DFT results

At the r2SCAN level, monoclinic CoRuSi2 in P21 (remark: the magnetic order is undecided) shows a maximum on-site magnetic moment of 1.05 Bohr magnetons, a saturation magnetisation μ_0M_s of 0.00 T and a magnetic energy difference ΔE = E_other − E_FM (lowest-energy other order) of -0.7 meV per magnetic atom. According to r2SCAN, cubic RhPTe in P213 has a calculated density of 7.79 g cm⁻³, an energy relative to competing phases of 27 meV atom⁻¹ and a cohesive energy E_c of 4.28 eV/atom. According to anisotropic Eliashberg theory in r²SCAN, tetragonal Nb2RuB2 in P4/mnc has an anisotropic Eliashberg T_c (r2SCAN) of 4.3 K. At the r²SCAN+rVV10 level, Zn2SnN3 in Cmc21 shows a volume per atom of 13 Å³ per atom. At the r2SCAN level, trigonal Ca2Tc6Zn7 in P31m shows a magnetic moment of 0.0 μB per atom. At the r²SCAN+rVV10 level, rhombohedral RbRhTe2 in R-3m shows a volume per atom of 29 Å³ per atom. According to PBEsol, trigonal Mg2PbAs2 in P-3m1 (temperature: 300) has a κ_L along the c axis at 300 K from the phonon BTE with PBEsol of 1.32 W/(m K). At the r2SCAN level, tetragonal MoGeSi in I4mm shows a volume per atom of 14 Å³ per atom. At the HSE06 level, trigonal Li2LuYFe2H12 in P3m1 shows a calculated minimum vertical gap between the valence and conduction bands of 3.50 eV. According to r2SCAN, rhombohedral TiNbCN in R3m has a formation energy of -1.2 eV/atom. At the perturbation theory (r²SCAN) level, rhombohedral GaGe2SbTe6 in R3 (temperature: 600, bands: hse06, carriers: electrons, doping: 19) shows an ε_∞ (AMSET input) of 17.5. At the r2SCAN level, monoclinic Ca6SiBi2 in P21/c shows a volume per atom of 35 Å³ per atom. According to r²SCAN, with independent particles, Nb8W6O7 in P4/mmm has a 365 nm k value of the film of 2.41 and an index of refraction of the film at 365 nm of 2.53. Experiment gives CaCr2O4 (phase not stated) a formation enthalpy of -1830 kJ/mol, or -2.709 eV/atom (298 K). According to r²SCAN+U, CaCr2O4 in Fd-3m has a formation energy of -2.6 eV/atom. According to HSEsol, orthorhombic CuSi2P3 in Cmc21 has a magnetic moment of 0.0 μB per atom. Experimentally, AlF3 (phase not stated) has a thermal conductivity of 0.31 W/(m K) (cross-plane, 0.194-0.544 um film on sapphire). According to r2SCAN, α-AlF3 in R-3c (temperature: 300) has a κ_L along c at 300 K (r2SCAN-BTE) of 25.65 W/(m K). According to r2SCAN, β-HfB2O5 (temperature: 300) has a κ_L along c at 300 K (r2SCAN-BTE) of 13.66 W/(m K) and a phonon thermal conductivity divided by linear expansion coefficient at 300 K from r2SCAN of 3.00 MW/m. According to r2SCAN, Co2Al4O9 in P-3c1 has a calculated density of 4.82 g cm⁻³, an energy relative to competing phases of 23 meV atom⁻¹ and a cohesive energy E_c of 5.92 eV/atom. According to r2SCAN, orthorhombic MgZn2O3 in Imm2 (temperature: 300) has a lattice contribution to the thermal conductivity at 300 K, maximized over direction (Boltzmann equation, r2SCAN functional) of 38.97 W/(m K), a lattice contribution to the thermal conductivity at 300 K (directional average, single isotope per element, r2SCAN + BTE) of 36.77 W/(m K), a Γ_4ph/Γ_total of heat-carrying phonons at 300 K (r2SCAN, BTE) of 7.0 %, a r2SCAN BTE mean free path Λ_50 at 50% thermal conductivity accumulation at 300 K of 121.7 nm, a lattice contribution to the thermal conductivity along a at 300 K (Boltzmann transport, r2SCAN functional) of 38.97 W/(m K) and a lattice contribution to the thermal conductivity along b at 300 K (Boltzmann transport, r2SCAN meta-GGA) of 30.17 W/(m K). According to r2SCAN, tetragonal Hf2Nb3Cu2 in P4/nmm has a calculated density of 10.47 g cm⁻³, an energy relative to competing phases of 21 meV atom⁻¹, a cohesive energy E_c of 5.77 eV/atom and a DOS(E_F) of 0.92 per eV per atom. At the r²SCAN+rVV10 level, cubic In8SbAs7 in F-43m shows a calculated density of 5.62 g cm⁻³, an energy relative to competing phases of 12 meV atom⁻¹, a cohesive energy E_c of 3.17 eV/atom and a DOS(E_F) of 0.00 per eV per atom. At the r²SCAN+rVV10 level, SiPOF5 in P21/m shows a calculated density of 2.26 g cm⁻³, an energy relative to competing phases of 77 meV atom⁻¹ and a cohesive energy E_c of 4.80 eV/atom. According to r2SCAN, a (10-10)-oriented surface of hexagonal ZnPCl in P63/mmc has a workfunction of 5.0 eV. At the r2SCAN level, rhombohedral Ba4PbBi2SnO12 in R-3 shows a volume per atom of 16 Å³ per atom.